Calculated properties

r²SCAN gives Na2LiCa6N3Se3 in C2/m (-1.5% biaxial strain in the (100) plane) an a-axis lattice constant of 11.14 Å, a unit-cell parameter b of 6.646 Å, a cell length c of 7.913 Å, a mass density of 3.256 g/cm³, a mean NN distance of 2.401 Å and a d_min(Na–first shell) of 2.284 Å.

GGA-PBEsol predicts that Fr₂KAlCl₆ in Fm3̄m, No. 225 has a Voigt–Reuss–Hill shear modulus of 10.50 GPa, a modulus of elasticity (Hill average) of 27.01 GPa, a second-order elastic constant C11 of 43.93 GPa, a second-order elastic constant C12 of 9.66 GPa and a second-order elastic constant C44 of 7.48 GPa.